Q: What does ωB97M-V/SMD//B3LYP-D4 give for TS3 (In(OH)2(H2O)-OIn(OH)2(H2O) + H3PO4, In–O cleavage path, In2O3 cluster model, aq.) (3 further explicit waters, etchant at 1 mol/L, a path on which the metal first binds the new group; at this point: In-O breaks)?
A: The Wiberg bond index of the In–O bond to the leaving group is 0.06, the intrinsic atomic orbital partial charge on the central indium atom is 1.59 e and the leaving O atom charge (IAO) is -0.90 e.

Task: estimate the ωB97M-V/SMD//B3LYP-D4 result for the first transition state in the aqueous cleavage of the In-O bond of In(OH)2(H2O)-OSn(OH)3 (a cluster model of an oxide of In, Ga, Zn or Sn, such as IGZO or ITO) by HF (3 further explicit waters, etchant at 1 mol/L, a path on which the metal first binds the new group; at this point: In-F forms and 2 H transfers).
Answer: Wiberg bond index of the In–O bond to the leaving group 0.36, intrinsic atomic orbital partial charge on the central indium atom 1.61 e, leaving O atom charge (IAO) -0.88 e and Wiberg bond order (WBO) of the forming indium–fluorine bond 0.12